{"formula": "amorphous InGaZnO₄", "case": "Ga atom (neighbours O at 1.81, 1.81, 1.86 and 1.88 Å; nearest metal Ga at 2.85 Å; 2.46 Å from the defect) at interstitial H (charge 0; as H on metal; nearest metals Zn at 2.0 Å, Ga at 2.5 Å, Zn at 2.6 Å, Ga at 2.8 Å and Ga at 3.2 Å)", "xc": "HSE06 on r2SCAN geometries", "remark": "a learned potential made the glass; the structure isn't a minimum in HSE06; this form is never the stable one in HSE06", "s contribution to the local spin moment in the PAW sphere [electrons]": -0.003, "l = 1 projected spin population in the atom's PAW augmentation sphere [electrons]": -0.002, "spin-up minus spin-down d occupation in the atom's PAW sphere [electrons]": 0.004}